the reaction Al(Me-amd)* → Al* + Me-amd* on Al/Ru-terminated RuAl(110), Me-amd: N,N'-dimethylacetamidinate by harmonic transition-state theory on r2SCAN+rVV10//rev-vdW-DF2 (remark: the same calculation in rev-vdW-DF2 missed its lab check on barriers; DFT didn't follow the whole path; the slab's lower magnetic state isn't used) → log10 k_fwd (s⁻¹) at 200 °C 2.6, log10 k_fwd (s⁻¹) at 300 °C 3.9, log10 k_fwd (s⁻¹) at 400 °C 4.8, log₁₀(k_−1/s⁻¹), reverse step, per site with θ = 1 for each reacting adsorbate, T = 300 °C 8.6
the reaction BH2OC(CH3)(CHC(CH3)(O))* → BHOC(CH3)(CHC(CH3)(O))* + H* on Rh(211) by harmonic transition-state theory on r2SCAN+rVV10//rev-vdW-DF2 (remark: the same calculation in rev-vdW-DF2 missed its lab check on barriers; a lower, chelated state may have been missed; the slab's lower magnetic state isn't used) → log10 k_fwd (s⁻¹) at 200 °C 10.4, log10 k_fwd (s⁻¹) at 300 °C 10.9, log10 k_fwd (s⁻¹) at 400 °C 11.2
dissociation of Al(CH3CH(CH2)CH3)Cl2* into Al(CH3CH(CH2)CH3)Cl* and Cl* on Al-terminated Ni2Al3(10-11) by harmonic transition-state theory on RPBE//rev-vdW-DF2 → log10 k_fwd (s⁻¹) at 200 °C 9.7, log10 k_fwd (s⁻¹) at 300 °C 10.3, log10 k_fwd (s⁻¹) at 400 °C 10.7, log₁₀(k_−1/s⁻¹), reverse step, per site with θ = 1 for each reacting adsorbate, T = 300 °C 10.8, log10 of the probability of reaction per surface impingement from the gas at 300 °C 0.0
AlI2(ads) → AlI(ads) + I(ads) on Al/Cu-terminated θ-CuAl2(101) by harmonic transition-state theory on optB88-vdW//rev-vdW-DF2 (remark: the same calculation in rev-vdW-DF2 missed its lab check on barriers) → log10 k_fwd (s⁻¹) at 200 °C 9.6, log10 k_fwd (s⁻¹) at 300 °C 10.1, log10 k_fwd (s⁻¹) at 400 °C 10.5, log₁₀(k_−1/s⁻¹), reverse step, per site with θ = 1 for each reacting adsorbate, T = 300 °C 8.8
SiHCl3(ads) → SiCl3(ads) + H(ads) on Si-terminated PtSi(011), axes b < a < c, at an Cl precoverage of 6.3 nm⁻², simulation cell of 1.58 nm² in the surface plane by harmonic transition-state theory on r2SCAN+rVV10//rev-vdW-DF2 (remark: the same calculation in rev-vdW-DF2 missed its lab check on clean surfaces' barriers; the surface itself rearranges; may be too fast, as any rise to the separated fragments isn't counted) → log10 k_fwd (s⁻¹) at 200 °C -3.9, log10 k_fwd (s⁻¹) at 300 °C -1.2, log10 k_fwd (s⁻¹) at 400 °C 0.6, log₁₀ of the reaction probability per gas-surface collision at 300 °C, without blocking by the layer -14.6
IrCl(CO)3* dissociation into IrCl(CO)2* and CO* on Cl-precovered Ir(111) (6.8 Cl/nm²), simulation cell of 1.03 nm² in the surface plane by harmonic transition-state theory on rev-vdW-DF2 (remark: this method missed its lab check on clean surfaces' barriers; the layer rearranges into a higher form than its reference, and a lower one may exist; may be too fast, as any rise to the separated fragments isn't counted) → log10 k_fwd (s⁻¹) at 200 °C 7.8, log10 k_fwd (s⁻¹) at 300 °C 8.6, log10 k_fwd (s⁻¹) at 400 °C 9.2, log₁₀ of the reaction probability per gas-surface collision at 300 °C, without blocking by the layer 0.0
dissociation of adsorbed SiH3Cl into SiH3* and Cl* on Si-terminated Mo3Si(110) bearing 3.7 N(CH3)2 per nm², simulation cell of 1.35 nm² in the surface plane by harmonic transition-state theory on RPBE//rev-vdW-DF2 (remark: an adsorbed state may be short-lived; the layer rearranges into a higher form than its reference, and a lower one may exist; the search may have missed a lower arrangement of the layer) → log10 k_fwd (s⁻¹) at 200 °C 3.3, log10 k_fwd (s⁻¹) at 300 °C 5.1, log10 k_fwd (s⁻¹) at 400 °C 6.4
SiClN(C(CH3)(NCH(CH3)2))(CH(CH3)2)* → SiN(C(CH3)(NCH(CH3)2))(CH(CH3)2)* + Cl* on Ni/Si-terminated NiSi(010) (axes b < a < c) by harmonic transition-state theory on optB88-vdW//rev-vdW-DF2 (remark: the same calculation in rev-vdW-DF2 missed its lab check on barriers) → log10 k_fwd (s⁻¹) at 200 °C 6.9, log10 k_fwd (s⁻¹) at 300 °C 7.9, log10 k_fwd (s⁻¹) at 400 °C 8.6
the reaction cyclo[CH(SiH)CHCHCHCH]* → cyclo[CH(Si)CHCHCHCH]* + H* on Si-terminated Mo5Si3(110) by harmonic transition-state theory on rev-vdW-DF2 (remark: this method missed its lab check on barriers) → log10 k_fwd (s⁻¹) at 200 °C 8.0, log10 k_fwd (s⁻¹) at 300 °C 8.8, log10 k_fwd (s⁻¹) at 400 °C 9.4, log₁₀(k_−1/s⁻¹), reverse step, per site with θ = 1 for each reacting adsorbate, T = 300 °C 6.8
reaction Ni(iPr-dad)2* → Ni(CH3CH(CH3)NCHCHNC(CH3)CH3)(iPr-dad)* + H* on Al/Ni-terminated NiAl(110) precovered with 1.8 CH3CH(CH2)CH3 per nm², 1.64 nm² cell, iPr-dad: 1,4-diisopropyl-1,4-diazabutadiene by harmonic transition-state theory on optB88-vdW//rev-vdW-DF2 (remark: the same calculation in rev-vdW-DF2 missed its lab check on clean surfaces' barriers; may be too fast, as any rise to the separated fragments isn't counted) → log10 k_fwd (s⁻¹) at 200 °C 6.1, log10 k_fwd (s⁻¹) at 300 °C 7.3, log10 k_fwd (s⁻¹) at 400 °C 8.1
SiClI* → SiCl* + I* on Si/Ti-terminated Ti5Si3(0001) by harmonic transition-state theory on rev-vdW-DF2 (remark: this method missed its lab check on barriers; the program warned about an electronic state; further bonds break past the saddle) → log10 k_fwd (s⁻¹) at 200 °C 2.3, log10 k_fwd (s⁻¹) at 300 °C 4.2, log10 k_fwd (s⁻¹) at 400 °C 5.4, log₁₀(k_−1/s⁻¹), reverse step, per site with θ = 1 for each reacting adsorbate, T = 300 °C -3.8
the reaction Al(N(CH3)2)(EtCp)* → Al(EtCp)* + N(CH3)2* on Al/Ir-terminated IrAl(110) by harmonic transition-state theory on RPBE//rev-vdW-DF2 (remark: an adsorbate's ring lies on the surface, and has nearly left its metal; the barrier may be far too high, as the path may not begin at the reactant's lowest pose) → log10 k_fwd (s⁻¹) at 200 °C 3.6, log10 k_fwd (s⁻¹) at 300 °C 5.3, log10 k_fwd (s⁻¹) at 400 °C 6.5
reaction PtO(Cp)* → Pt(Cp)* + O* on Pt(111) by harmonic transition-state theory on rev-vdW-DF2 (remark: this method missed its lab check on barriers; an adsorbate's ring lies on the surface, and has nearly left its metal) → log10 k_fwd (s⁻¹) at 200 °C 9.5, log10 k_fwd (s⁻¹) at 300 °C 10.2, log10 k_fwd (s⁻¹) at 400 °C 10.7
reaction Ti(N(CH3)2)2(NH3)(Cp)* → Ti(HN(CH3)2)(N(CH3)2)(NH2)(Cp)* on N/Ti-terminated TiN(100) by harmonic transition-state theory on rev-vdW-DF2 (remark: this method missed its lab check on barriers; only an estimate, as no saddle converged; further bonds break past the saddle) → log10 k_fwd (s⁻¹) at 200 °C 1.0, log10 k_fwd (s⁻¹) at 300 °C 3.0, log10 k_fwd (s⁻¹) at 400 °C 4.4, common logarithm of the rate constant of the back reaction in s⁻¹ at 300 °C 2.4
dissociation of adsorbed SiH2I2 into SiHI2* and H* on Si-terminated CoSi2(111) bearing 0.7 ⁱPr-DAD per nm², 1.49 nm² cell, iPr-dad: 1,4-diisopropyl-1,4-diazabutadiene by harmonic transition-state theory on rev-vdW-DF2 (remark: this method missed its lab check on clean surfaces' barriers; the saddle is mainly another motion than the bond's breaking) → log10 k_fwd (s⁻¹) at 200 °C 8.9, log10 k_fwd (s⁻¹) at 300 °C 9.5, log10 k_fwd (s⁻¹) at 400 °C 9.9, log₁₀(k_−1/s⁻¹), reverse step, per site with θ = 1 for each reacting adsorbate, T = 300 °C -1.9, log₁₀ of the reaction probability per gas-surface collision at 300 °C, without blocking by the layer -1.9
WOF4* dissociation into WOF3* and F* on the Si-terminated (112) surface of tetragonal WSi2 with 7.2 preadsorbed H atoms per nm², simulation cell of 1.24 nm² in the surface plane by harmonic transition-state theory on RPBE//rev-vdW-DF2 (remark: the barrier may be too high, as the path starts above the reactants' lowest state; the layer rearranges into a higher form than its reference, and a lower one may exist; may be too fast, as any rise to the separated fragments isn't counted) → log10 k_fwd (s⁻¹) at 200 °C 2.8, log10 k_fwd (s⁻¹) at 300 °C 4.5, log10 k_fwd (s⁻¹) at 400 °C 5.7